DFT results

At the evGW0@PBEsol level, InGaZnO4 (R3m) (at 5 GPa) shows a calculated smallest direct gap of 3.441 eV. In experiments on InGaZnO4 (R-3m) at ambient pressure, the band gap is 3.5 eV (single crystal). According to HSE06+D3(BJ), C5N4 (R3c) has a calculated smallest direct gap of 7.491 eV. According to DFT (r2SCAN), B4PAsSb2 (I-42m) (+3% biaxial strain in the (001) plane) has a calculated smallest direct gap of 0.717 eV. At the hybrid DFT (HSE06) level, Ga2Al2Te3Se3 (Cm) (on the lattice of Ga2Al2Te3S3) shows a calculated smallest direct gap of 1.732 eV.